DFT results

PET-MAD-S 1.6 (machine-learned potential) run on AuTaHf2 (P4/mmm), (110) facet, 7.1 Å slab finished: surface energy = 2.04 J/m²
GAM run on Pt2PdGe4 (R-3m), (10-11) surface, 10.2 Å film (remark: doubtful: it includes the strain energy of another functional's geometry) finished: surface energy = 0.43 J/m²
r²SCAN run on LaRhGe (I41md), (110) surface, 4.6 Å film finished: surface energy = 1.08 J/m²
PBEsol run on FeRhS4 (P21/c), (010) surface, 5.5 Å film finished: surface energy = 0.94 J/m²
HSE06 run on BaSbAsO6 (P312), (11-20) facet, 10.3 Å slab finished: surface energy = 0.84 J/m²
MACE-MPA-0 (machine-learned potential) run on Co2ErSi2 (I4/mmm), (100) facet, 3.8 Å slab finished: surface energy = 1.90 J/m²
SevenNet-l3i5 (machine-learned potential) run on Zn2CdS2Te (P3m1), (11-20) facet, 4.1 Å slab finished: surface energy = 0.19 J/m²
r²SCAN run on Ca4Pd2Au (R-3m), (0001) surface, 8.1 Å film finished: surface energy = 0.54 J/m²
r2SCAN+rVV10 run on Sc2MgN (P63/mmc), (10-10) facet, 5.5 Å slab finished: surface energy = 1.49 J/m²
PBEsol run on Ga10NiLa2 (I4/mmm), (101) facet, 4.2 Å slab finished: surface energy = 1.08 J/m²
optB88-vdW run on CoTa8 (I4/mmm), (110) facet, 20.3 Å slab (remark: doubtful: it includes the strain energy of another functional's geometry) finished: surface energy = 2.74 J/m²
r²SCAN run on Al3InN2P2 (P3m1), (11-20) facet, 7.0 Å slab finished: surface energy = 0.15 J/m²